First-principles data

## SnGeSe2 [Pmc21], sheet, 5 layers
rVV10 results
calculated energy gap: 0.0 eV

## Zn3TeO6 [R3], neutral Zn vacancy (site 3 of 3), 40-atom cell
DFT-r2SCAN results
total spin magnetic moment of the cell: 2 Bohr magnetons
maximum atom-resolved spin moment: 0.147 Bohr magnetons

## MgS$_{2}$Se$_{2}$Zn$_{3}$(11$\bar{2}$0) [P3m1], thickness t = 8.0 Å
DFT-PBE results
ionization energy: 6.0 eV

## SSeSn [P3m1], isolated sheet, layer count 5
r²SCAN+D3(BJ) results
remark: doubtful
ionization energy: 6.7 eV

## AlB2-type titanium diboride [P6/mmm]
rev-vdW-DF2 results
density of electronic states g(E) within roughly 0.4 eV on either side of the Fermi level: 0.131 states/eV per atom

## AlAsGa$_{2}$P$_{2}$ [P3m1], Ge dopant on a P site (next to 3 Al and 1 Ga), 1 of 8 replaced
DFT-HSE06 results
calculated largest energy gap near the Fermi level: 1.522 eV
calculated E$_{LUMO}$ − E$_{HOMO}$: 0.000 eV

## HfGeSi4N8 [I-4], neutral O interstitial, 28-atom cell, from the pure elements
DFT-PBEsol results
ΔE$_{f}$: -0.2 eV

## Ga$_{3}$InN$_{4}$ [P3m1], Cd dopant on a Ga site (site 1 of 3), 1 of 12 replaced
vdW-DF-cx results
remark: doubtful: it includes the strain energy of another functional's geometry
substitutional energy: 3.3 eV

## HfPtS$_{2}$Se$_{2}$ [Pm]
DFT (LDA) results
effective mass of electrons: 0.40 mₑ

## Ge$_{4}$MnTa(100) [C2/m], thickness t = 16.3 Å
DFT (LDA) results
net spin moment: 0.2 μ_B/atom

## AsBGaSb [R3m], neutral interstitial Ga, vs. pure elements, 28 atoms/cell
DFT-PBE results
remark: doubtful: it includes the strain energy of another functional's geometry
ΔE$_{f}$: 3.8 eV

## Si$_{3}$Ti$_{3}$V$_{2}$ [P6$_{3}$/mcm]
DFT-PBE results
formation enthalpy: -0.8 eV atom⁻¹